| formula | symmetry | system | measured | theory | result |
|---|---|---|---|---|---|
| PtCuAl4 | R-3m | - | - | PBEsol | lattice constant a 4.111 Å; lattice constant c 20.16 Å |
| Pt3S2Se4 | P-3m1 | In(Pt) center (next to 6 Se), on 1 of 12 sublattice sites | - | PBE+D3(BJ) | lattice constant a 3.718 Å; lattice constant c 14.49 Å; mean distance from the doped site to its 6 nearest neighbours 2.677 Å; change in volume per atom 1.668 % |
| Pd | - | - | a = 3.882 Å (fcc, 293 K), density 12.02 g/cm³ (at STP) | PBE | lattice constant a 3.939 Å; density 11.57 g/cm³; mean distance to the nearest neighbour 2.785 Å; shortest distance between two atoms 2.785 Å |
| CdZnSe2 | P63mc | P substituting for Se (next to 1 Cd and 3 Zn), under -1.5% of biaxial strain in the (0001) plane (on the ordered crystal's own axes), 1 in 16 | - | PBEsol | lattice constant a 4.068 Å; lattice constant c 13.79 Å; mean distance from the doped site to its 4 nearest neighbours 2.355 Å; change in volume per atom -0.183 % |